BaMg, (101)-oriented film, approximately 12 Å thick, with La on the outermost Ba sites
functional: HSEsol+SOC
calculated band gap: 0.00 eV

ordered In0.7Ga0.1Al0.2P0.6As0.4 (C2)
functional: HSE06
volume: 25.0 Å³ per atom

Co2FeSi (Fm-3m), substitutional Rh on the Co site, 1/16 substitution
functional: PBEsol+DMFT
largest paramagnetic-state d-shell local moment at long times: 2.510 μB
max. instantaneous d moment: 2.719 μB

Mg3Zn4O7 (Imm2), neutral vacant Zn site (site 1 of 2), 28 atoms/cell
functional: GGA-PBEsol
total spin moment per cell: 1.999 μB
maximum atom-resolved spin moment: 0.360 μB

Au3SnSb2 (Fmmm)
functional: optB88-vdW
volume: 24.5 Å³ per atom

(110) CoCu2Al2 surface (I4mm), film 6.3 angstroms in thickness
functional: PBEsol+DMFT
largest paramagnetic-state d-shell local moment at long times: 0.785 μB
max. instantaneous d moment: 1.536 μB
mass enhancement m*/m: 1.883

CaNbVO6 (Cm)
functional: PET-MAD-S 1.6+D3(BJ) (machine-learned potential)
remark: doubtful: the cells may differ in a second way, such as a distortion that only some of them made, so their differences needn't come from the stated change
volume: 12.8 Å³ per atom

ordered Pb2SnS1.5Se1.5 (P1), substitutional Tl on the Pb site (site 4 of 4), 1/8 substitution
functional: GGA-PBEsol
cell length a: 4.168 Å
b-axis length: 7.301 Å
unit-cell parameter c: 11.18 Å
doped-site bond distance d_avg, averaged over the 6 nearest neighbours: 3.051 Å
ΔV/V (per-atom volumes): -0.434 %

Y2CuAs2, (11-20) film, about 8 Å thick (on the ordered crystal's own axes), with Au for the outermost Cu
functional: GGA-PBEsol
mean distance to the closest neighbouring atom: 2.640 Å
out-of-plane distance between the outermost atoms: 7.022 Å
first-neighbor distance from a substitutional site to the film's host atoms: 2.617 Å

Bi3SbS2Se2Te2 (Pm)
functional: HSE06+D3
calculated band gap: 0.75 eV

Y2Sc2CdIn11 (I4mm), middle pair
functional: r²SCAN
remark: doubtful: the reference from which the result counts may be unsound
pairwise interaction energy ΔE_int (positive = repulsive): -0.154 eV

(10-10) Ti6ZnAs2 surface (P-62m), film 17.8 angstroms in thickness
functional: GGA-PBEsol
work function φ: 3.89 eV